crystal, space group, case, method, remark, result, experimental value
ZnInGe, F-43m, -, LDA, -, calculated band gap 0.00 eV, -
trigonal Ga3Al3PAs5, #156, -, GGA-PBE, -, energy of formation -0.42 eV/atom, -
Pb2TiMoO6, Fm-3m, on the lattice of Ba2TiMoO6, GGA-PBE, doubtful, net moment 0.08 μB/atom, -
trigonal SnSi5C6, #156, -, PET-OMAD-S (machine-learned potential), -, volume 11.2 Å³/atom, -
cubic Ag3Sn, #221, -, WC, -, bulk modulus 102 GPa, -
TiSiO4, I-4, -, revPBE, doubtful, hole mass (harmonic mean over directions) 1.709 m_e, -
monoclinic RuCo2Cu, #12, -, SevenNet-0 (machine-learned potential), not the ground state, volume 12.0 Å³/atom, -
InLiH2F2, R3m, -, GGA-PBEsol, -, mean electron mass 0.50 m_e, -
rhombohedral ordered Sn0.25Ge0.75, #160, -, vdW-DF-C09, -, calculated band gap 0.00 eV, -
tetragonal ordered Sc0.5Ga0.5BN2, #111, uniaxial [110] strain of +0.8%, r2SCANh, -, calculated band gap 3.42 eV, -
rhombohedral AlBN2, #160, -, GW (G0W0 from PBEsol), -, calculated band gap 4.58 eV, -
orthorhombic Ag5Bi3Sb4, #25, -, GGA-PBEsol, -, density 9.435 g/cm³; mean distance to the nearest neighbour 2.981 Å; lattice constant a 4.085 Å; lattice constant b 4.343 Å; lattice constant c 16.40 Å; mean distance from the Bi site to its first shell of neighbours 3.275 Å, -
tetragonal Li4AsH, #88, "uniaxial [001] strain of -2.25%, laterally clamped", revPBE, -, "hole mass (harmonic mean over directions) 0.977 m_e; energy relative to the unstrained cell 0.235 meV/atom; uniaxial stress, positive in tension -1.600 GPa", -
L10 NiPt, #123, ↑↓↑↓ spin stacking of (001) planes, GGA-PBEsol, -, net moment 0.00 μB/atom, "NiPt (disordered, Fm-3m): saturation moment per atom 0.25 μB (disordered, vibrating sample magnetometer)"
tetragonal ordered BaZr0.5Ti0.5O3, #123, "(001) biaxial strain, ε = +1.5%", PET-OMat-S (machine-learned potential), -, volume 14.4 Å³/atom, -
WSnS2Se2, -, 2D form, GGA-PBEsol, -, calculated band gap 0.00 eV, -